Q: What does EAM (force field) give for the (1 1 0) facet of Zr-Al compound Zr2Al3 [P4/m] (9.4-Å-thick slab)?
A: The specific surface energy is 1.32 J/m^2.